Relaxed structures from a DFT study of interstitial Cu at the Al core of the 90° Shockley partial in AlAs (F-43m)

They can include metastable forms and reference structures, such as a clean host or a free molecule. Learned potentials proposed many of the starting structures, and made any amorphous part.

The defect in the dipole's cell (Al288As288Cu, charge +1), relaxed in r2SCAN:
577
Lattice="19.6482 -19.728 0.0167 22.0094 19.728 -0.0284 0 0 16.0645" pbc="T T T"
Al 18.003 -12.732 0.009
As 10.99 -10.266 0.02
As 17.976 -10.268 0.007
Al 20.299 -9.447 0.006
As 20.341 -6.985 0.007
As 27.229 -7.003 0.006
Al 22.66 -6.156 0.005
Al 29.538 -6.22 0.025
Al 8.608 -6.132 0.012
As 29.606 -3.751 0.02
As 36.276 -3.802 -0.007
As 8.512 -3.673 0.008
As 22.797 -3.693 0.001
Al 3.807 -2.867 0.002
Al 18.221 -2.87 0.001
As 3.413 -0.421 0.042
Al 1.081 0.418 -0.001
Al 7.915 0.403 0.009
As 35.471 2.831 0.009
As 21.202 2.879 -0.003
As 14.4 3.021 -0.008
Al 23.531 3.718 -0.005
Al 37.795 3.709 -0.016
Al 16.695 3.761 0.004
As 30.652 6.118 0.038
As 16.751 6.199 0.012
As 23.637 6.175 0.001
Al 19.051 7.003 0.004
Al 25.967 6.99 0.006
Al 32.989 6.972 0.003
As 12.151 9.41 -0.004
As 19.065 9.452 0.009
As 26 9.454 0
Al 14.453 10.209 0.032
Al 21.366 10.282 -0.002
Al 28.327 10.278 0.011
As 21.321 12.741 -0.008
As 28.297 12.744 -0.008
Al 16.718 13.477 -0.001
Al 23.628 13.565 -0.013
Al 18.882 16.826 -0.024
Al 30.637 3.636 0.1
As 14.428 12.656 0.077
Al 31.922 -3.023 0.232
Al 14.073 0.616 0.23
As 32.479 -0.613 0.744
Al 11.738 0.541 1.265
As 34.78 -0.62 1.75
Al 12.195 -6.075 1.949
As 12.261 -3.585 1.853
As 28.856 -0.475 1.944
Al 24.383 0.431 1.936
As 10.93 2.93 1.919
As 16.971 -16.844 2.011
Al 19.282 -16.012 2.014
As 19.169 -13.555 2.014
As 26.05 -13.506 1.989
Al 14.477 -12.761 2.019
Al 21.478 -12.731 2.013
As 14.476 -10.279 2.012
As 21.448 -10.273 2.012
As 28.334 -10.28 2.002
Al 30.65 -9.528 2.014
Al 9.829 -9.404 2.032
Al 16.813 -9.449 2.017
Al 23.754 -9.442 2.013
As 30.642 -7.094 2.019
As 16.859 -6.979 2.02
As 23.788 -6.986 2.011
As 9.843 -6.91 2.017
Al 19.197 -6.16 2.016
Al 26.099 -6.184 2.009
As 5.026 -3.671 2.021
As 19.338 -3.696 2.02
As 26.199 -3.721 2.003
Al 35.15 -3.053 2.018
Al 21.678 -2.857 2.006
Al 28.506 -2.934 2.019
Al 7.349 -2.799 2.045
Al 14.713 -2.828 1.986
As 22.034 -0.407 1.988
Al 4.596 0.43 2.021
Al 17.588 0.412 2.031
Al 39.318 0.432 1.967
As 4.2 2.876 1.99
As 17.775 2.872 2.011
As 24.7 2.881 1.993
Al 34.197 3.587 2.02
Al 20.08 3.71 2.011
Al 27.065 3.684 2.003
Al 6.449 3.782 1.954
Al 13.247 3.762 2
As 34.148 6.084 2.002
As 13.278 6.201 2.014
As 20.181 6.167 2.012
As 27.143 6.153 2.01
Al 8.705 7.009 1.966
Al 15.593 6.974 2.019
Al 22.49 7.002 2.01
Al 29.487 6.963 2.05
As 15.605 9.419 2.036
As 29.515 9.449 2.02
As 22.522 9.463 2.008
Al 17.903 10.245 2.017
Al 24.839 10.29 2.007
As 17.865 12.7 2.017
As 24.809 12.755 1.999
Al 20.155 13.544 2.002
Al 27.129 13.591 2
As 20.036 16.004 1.986
Al 22.323 16.849 1.98
As 21.989 19.304 1.981
Al 32.933 -6.313 2.126
As 6.969 -0.351 2.123
As 15.316 -0.431 2.058
As 31.766 2.783 2.155
As 32.892 -3.876 2.268
Al 31.084 0.412 2.478
Cu 10.147 0.997 3.169
As 11.925 -0.495 3.734
Al 11.19 -2.844 3.941
As 38.114 -0.425 3.916
Al 27.709 0.418 3.899
Al 35.737 0.417 3.886
As 20.433 -16.849 4.021
Al 22.729 -16.014 4.024
As 15.675 -13.566 4.021
As 22.622 -13.561 4.022
Al 18.002 -12.738 4.021
Al 24.915 -12.729 4.018
As 10.992 -10.276 4.033
As 17.979 -10.276 4.02
As 24.88 -10.281 4.019
Al 20.301 -9.453 4.02
Al 27.185 -9.493 4.012
Al 13.318 -9.406 4.013
As 27.185 -7.054 4.018
As 20.345 -6.992 4.019
As 13.341 -6.915 3.992
Al 29.501 -6.342 4.026
Al 22.66 -6.159 4.017
Al 15.702 -6.128 4.026
Al 8.683 -6.025 4.028
As 29.493 -3.922 4.01
As 36.284 -3.776 4.049
As 15.812 -3.659 4.036
As 22.791 -3.7 4.012
As 8.708 -3.502 4.025
Al 3.793 -2.867 4.019
Al 18.198 -2.853 4.025
Al 25.109 -2.877 4.007
As 3.448 -0.414 4.01
As 25.409 -0.421 3.978
Al 1.122 0.427 3.995
Al 14.19 0.409 4.04
Al 20.938 0.425 4.03
As 28.216 2.841 4.034
As 14.335 2.869 3.993
As 21.216 2.879 4.015
As 35.45 2.859 4.008
As 7.485 3.096 4.024
Al 16.642 3.694 4.013
Al 23.545 3.714 4.006
Al 37.792 3.701 3.985
Al 9.81 3.789 3.982
As 16.722 6.149 4.025
As 9.848 6.233 3.975
As 23.652 6.178 4.012
Al 12.148 7.012 4.016
Al 19.028 6.975 4.018
Al 25.98 7.004 4.015
Al 32.991 6.961 4.017
As 12.147 9.447 4.021
As 19.054 9.43 4.02
As 26.023 9.476 4.012
Al 21.356 10.271 4.016
Al 28.354 10.319 4.02
As 21.316 12.731 4.009
As 28.359 12.808 4.004
Al 16.721 13.494 4.034
Al 23.622 13.561 4.004
As 23.5 16.02 3.99
Al 18.88 16.849 3.984
As 18.599 -0.411 4.084
As 30.648 6.111 4.082
Al 14.462 10.203 4.05
As 14.447 12.639 4.093
Al 7.972 0.707 4.156
Al 30.623 3.629 4.151
Al 31.704 -3.047 4.27
As 31.193 -0.627 4.803
Al 10.526 0.599 5.505
As 28.882 -0.62 5.781
As 34.807 -0.483 5.926
Al 39.3 0.422 5.933
As 16.953 -16.852 6.022
Al 19.272 -16.022 6.028
As 19.161 -13.563 6.032
Al 14.512 -12.723 6.03
Al 21.473 -12.739 6.033
As 14.492 -10.253 6.018
As 21.441 -10.281 6.031
As 28.336 -10.268 6.024
Al 23.746 -9.452 6.026
Al 30.647 -9.504 6.048
Al 9.829 -9.408 6.041
Al 16.827 -9.441 6.027
As 16.871 -6.978 6.021
As 23.774 -6.999 6.027
As 9.842 -6.914 6.036
Al 19.207 -6.16 6.026
Al 26.085 -6.213 6.028
Al 12.195 -6.085 6.027
As 26.16 -3.761 6.024
As 5.02 -3.684 6.019
As 19.347 -3.702 6.022
As 12.263 -3.597 6.032
Al 28.469 -3.04 6.007
Al 21.685 -2.863 6.023
Al 35.126 -2.948 6.038
Al 7.338 -2.808 6.018
As 6.836 -0.376 6.048
As 22.05 -0.416 6.031
Al 4.521 0.433 6.031
Al 24.366 0.443 6.006
As 4.194 2.884 6.028
As 17.753 2.867 6.027
As 24.684 2.891 6.022
As 10.975 2.97 5.965
Al 13.275 3.743 6.008
Al 20.07 3.699 6.019
Al 27.036 3.707 6.02
As 13.29 6.187 6.009
As 20.175 6.16 6.025
As 27.134 6.17 6.029
As 34.196 6.162 6.025
Al 8.708 7.019 5.993
Al 15.598 6.974 6.036
Al 22.488 6.994 6.02
As 22.521 9.456 6.021
As 29.51 9.464 6.035
Al 17.909 10.238 6.03
Al 24.839 10.283 6.019
As 17.878 12.688 6.029
As 24.807 12.748 6.01
Al 20.16 13.553 6.015
Al 27.127 13.581 6.008
As 20.04 16.016 5.995
Al 22.328 16.858 5.996
As 22.005 19.317 5.968
As 26.048 -13.484 6.054
As 30.642 -7.066 6.056
Al 32.943 -6.302 6.112
Al 14.68 -2.804 6.064
Al 17.408 0.418 6.08
Al 34.274 3.698 6.051
Al 6.438 3.808 6.071
Al 29.476 6.985 6.065
As 15.609 9.419 6.056
As 32.91 -3.862 6.198
As 15.021 -0.357 6.195
As 31.943 2.834 6.174
Al 32.596 0.455 6.489
As 10.193 -0.43 7.712
Al 10.844 -2.822 7.938
Al 27.949 0.422 7.917
Al 35.962 0.398 7.885
As 20.423 -16.853 8.04
As 15.677 -13.557 8.041
As 22.625 -13.555 8.042
Al 18.003 -12.732 8.042
Al 24.907 -12.678 8.049
As 17.977 -10.269 8.04
As 24.891 -10.234 8.041
Al 27.205 -9.451 8.033
Al 13.326 -9.435 8.033
Al 20.3 -9.447 8.04
As 13.373 -6.963 8.013
As 20.342 -6.985 8.04
As 27.229 -6.998 8.039
Al 15.722 -6.153 8.033
Al 22.661 -6.157 8.038
Al 8.61 -6.132 8.047
As 36.278 -3.799 8.025
As 8.517 -3.672 8.045
As 15.859 -3.695 8.031
As 22.797 -3.693 8.034
Al 3.819 -2.86 8.038
Al 18.221 -2.87 8.035
Al 25.121 -2.863 8.027
As 18.599 -0.429 8.033
As 25.569 -0.417 7.955
As 38.265 -0.435 7.97
Al 1.118 0.421 8.027
Al 20.915 0.427 8.018
As 35.471 2.832 8.041
As 7.615 2.906 8.02
As 21.202 2.879 8.031
As 28.246 2.862 8.006
As 14.411 3.016 8.03
Al 23.531 3.718 8.028
Al 37.796 3.709 8.016
Al 9.872 3.789 7.989
Al 16.697 3.762 8.037
As 9.85 6.225 7.994
As 16.757 6.201 8.044
As 23.638 6.176 8.033
Al 12.16 6.988 8.021
Al 19.055 7.006 8.036
Al 25.967 6.992 8.038
Al 32.989 6.972 8.036
As 12.155 9.425 8.027
As 19.069 9.456 8.041
As 26.001 9.456 8.032
Al 21.37 10.286 8.03
Al 28.327 10.28 8.043
As 21.327 12.746 8.024
As 28.299 12.747 8.025
Al 16.721 13.481 8.031
Al 23.634 13.572 8.019
As 23.518 16.032 8.004
Al 18.885 16.829 8.008
Al 22.715 -16.016 8.05
As 10.989 -10.266 8.054
Al 29.539 -6.218 8.058
As 29.607 -3.75 8.052
As 3.472 -0.408 8.069
Al 7.915 0.44 8.074
Al 30.636 3.636 8.132
As 30.652 6.118 8.071
Al 14.458 10.217 8.065
As 14.431 12.663 8.109
Al 31.923 -3.022 8.264
Al 13.993 0.616 8.282
As 32.479 -0.613 8.777
Al 11.668 0.611 9.389
As 34.78 -0.619 9.781
As 12.265 -3.582 9.893
As 16.971 -16.844 10.043
Al 19.282 -16.013 10.048
As 19.168 -13.556 10.047
As 26.058 -13.515 10.031
Al 21.478 -12.731 10.048
As 14.477 -10.281 10.047
As 21.448 -10.273 10.046
As 28.335 -10.272 10.036
Al 30.651 -9.524 10.048
Al 16.813 -9.449 10.049
As 23.788 -6.984 10.046
Al 19.197 -6.16 10.049
Al 26.099 -6.183 10.044
Al 12.194 -6.069 9.985
As 26.2 -3.721 10.036
Al 21.677 -2.857 10.038
Al 14.71 -2.818 10.018
As 28.856 -0.475 9.976
As 22.035 -0.408 10.021
Al 24.384 0.431 9.969
Al 39.326 0.433 9.992
As 4.217 2.874 10.031
As 10.969 2.927 9.967
As 17.773 2.871 10.045
As 24.699 2.881 10.026
Al 20.076 3.708 10.044
Al 27.064 3.685 10.036
Al 6.474 3.769 10.009
Al 13.235 3.799 10.013
As 34.148 6.083 10.034
As 13.296 6.232 10.044
As 20.181 6.166 10.044
As 27.143 6.153 10.042
Al 8.707 7.018 10.002
Al 22.49 7.002 10.042
As 22.523 9.464 10.04
Al 17.909 10.253 10.049
Al 24.84 10.291 10.04
As 17.869 12.707 10.049
As 24.811 12.756 10.031
Al 20.158 13.548 10.034
Al 27.131 13.593 10.036
As 20.04 16.007 10.017
Al 22.327 16.851 10.011
As 22.001 19.307 9.999
Al 14.477 -12.762 10.051
Al 9.829 -9.401 10.065
Al 23.753 -9.439 10.051
As 30.643 -7.091 10.052
As 16.859 -6.979 10.054
As 9.842 -6.907 10.052
As 5.031 -3.67 10.055
As 19.338 -3.697 10.053
Al 35.151 -3.051 10.05
Al 28.506 -2.934 10.052
Al 7.355 -2.795 10.087
As 15.281 -0.422 10.094
Al 4.636 0.429 10.077
Al 17.557 0.412 10.066
Al 34.196 3.587 10.052
Al 15.606 6.989 10.052
Al 29.487 6.964 10.082
As 15.613 9.431 10.068
As 29.515 9.45 10.052
Al 32.934 -6.311 10.158
As 7.016 -0.344 10.196
As 31.766 2.783 10.187
As 32.892 -3.874 10.3
Al 31.085 0.412 10.511
As 11.804 -0.396 11.697
As 38.117 -0.425 11.941
Al 27.71 0.418 11.932
Al 35.738 0.417 11.915
Al 27.185 -9.495 12.049
Al 13.317 -9.404 12.046
As 13.34 -6.913 12.025
As 29.494 -3.922 12.043
As 22.791 -3.698 12.045
Al 25.109 -2.876 12.04
Al 11.201 -2.767 11.958
As 3.439 -0.422 12.035
As 25.41 -0.421 12.01
Al 1.118 0.424 12.021
As 14.324 2.864 12.005
As 21.214 2.878 12.048
As 35.449 2.858 12.04
As 7.558 3.016 12.034
Al 16.625 3.689 12.043
Al 23.543 3.714 12.038
Al 37.79 3.7 12.016
Al 9.858 3.786 11.991
As 9.855 6.229 12
As 23.651 6.177 12.045
Al 12.153 7.016 12.045
Al 25.98 7.003 12.047
Al 32.99 6.961 12.05
As 26.023 9.476 12.044
Al 21.355 10.269 12.048
As 21.315 12.729 12.041
As 28.361 12.808 12.038
Al 23.62 13.557 12.036
As 23.496 16.015 12.022
Al 18.88 16.849 12.015
As 20.433 -16.851 12.053
Al 22.73 -16.019 12.056
As 15.674 -13.567 12.054
As 22.623 -13.564 12.055
Al 18 -12.738 12.053
Al 24.919 -12.735 12.053
As 10.992 -10.275 12.066
As 17.978 -10.276 12.053
As 24.881 -10.285 12.053
Al 20.299 -9.452 12.052
As 27.186 -7.055 12.053
As 20.345 -6.992 12.051
Al 29.501 -6.343 12.06
Al 22.659 -6.157 12.051
Al 15.701 -6.126 12.058
Al 8.684 -6.011 12.063
As 36.284 -3.776 12.08
As 15.808 -3.658 12.067
As 8.715 -3.492 12.064
Al 3.789 -2.874 12.052
Al 18.194 -2.853 12.056
As 18.593 -0.412 12.108
Al 14.099 0.394 12.063
Al 20.933 0.425 12.059
As 28.217 2.842 12.066
As 16.723 6.146 12.056
As 30.648 6.111 12.114
Al 19.027 6.973 12.05
As 19.054 9.429 12.053
As 12.148 9.45 12.054
Al 14.464 10.205 12.082
Al 28.354 10.32 12.052
As 14.448 12.64 12.125
Al 16.721 13.495 12.066
Al 30.624 3.629 12.183
Al 31.704 -3.048 12.303
Al 8.038 0.616 12.286
As 31.193 -0.628 12.836
Al 10.364 0.598 13.387
As 28.882 -0.62 13.813
As 14.492 -10.253 14.05
Al 28.469 -3.04 14.04
As 34.809 -0.484 13.957
Al 24.366 0.443 14.037
Al 39.293 0.42 13.962
As 10.974 2.926 13.975
Al 13.259 3.728 14.016
As 13.289 6.176 14.039
Al 8.711 7.002 14.02
As 24.799 12.738 14.043
Al 20.157 13.55 14.047
Al 27.118 13.569 14.039
As 20.035 16.013 14.028
Al 22.323 16.855 14.027
As 21.994 19.313 13.992
As 16.949 -16.854 14.054
Al 19.268 -16.023 14.058
As 19.159 -13.564 14.063
As 26.056 -13.521 14.074
Al 14.512 -12.723 14.062
Al 21.47 -12.74 14.062
As 21.44 -10.281 14.062
As 28.337 -10.282 14.058
Al 23.745 -9.452 14.056
Al 30.646 -9.51 14.082
Al 9.829 -9.405 14.072
Al 16.826 -9.44 14.059
As 30.641 -7.071 14.09
As 16.871 -6.977 14.053
As 23.773 -6.999 14.06
As 9.842 -6.911 14.067
Al 32.942 -6.305 14.145
Al 19.206 -6.16 14.058
Al 26.084 -6.214 14.061
Al 12.191 -6.068 14.051
As 26.161 -3.762 14.057
As 5.004 -3.703 14.051
As 19.346 -3.702 14.053
As 12.254 -3.578 14.051
Al 21.684 -2.862 14.055
Al 35.126 -2.949 14.07
Al 7.316 -2.814 14.05
Al 14.67 -2.806 14.093
As 6.743 -0.413 14.109
As 22.05 -0.416 14.059
Al 4.467 0.417 14.079
Al 17.403 0.419 14.1
As 4.202 2.876 14.052
As 17.746 2.867 14.056
As 24.684 2.891 14.053
Al 20.064 3.697 14.051
Al 27.036 3.708 14.052
Al 34.274 3.697 14.083
Al 6.468 3.761 14.058
As 20.172 6.158 14.058
As 27.134 6.17 14.061
As 34.195 6.162 14.057
Al 15.593 6.97 14.065
Al 22.485 6.99 14.052
Al 29.476 6.986 14.097
As 15.607 9.415 14.088
As 22.517 9.452 14.054
As 29.511 9.465 14.067
Al 17.907 10.235 14.062
Al 24.835 10.276 14.051
As 17.875 12.685 14.061
As 32.91 -3.864 14.231
As 15.017 -0.36 14.199
As 31.943 2.833 14.206
Al 32.598 0.455 14.521
As 10.21 -0.423 15.689
Al 27.949 0.422 15.949
Al 35.962 0.397 15.918
As 13.37 -6.957 16.037
Al 10.833 -2.806 15.959
As 25.568 -0.416 15.987
As 38.264 -0.437 16.004
Al 20.918 0.427 16.046
As 7.589 2.872 16.047
As 28.246 2.862 16.038
Al 9.828 3.756 15.957
As 9.849 6.196 16.027
Al 12.156 6.97 16.048
As 23.507 16.024 16.037
As 20.418 -16.853 16.067
Al 22.713 -16.016 16.067
As 15.677 -13.557 16.073
As 22.623 -13.556 16.069
Al 24.909 -12.688 16.061
As 24.892 -10.242 16.066
Al 27.205 -9.457 16.062
Al 13.326 -9.431 16.063
Al 15.721 -6.152 16.064
As 15.858 -3.694 16.059
Al 25.12 -2.862 16.058
As 18.603 -0.428 16.053
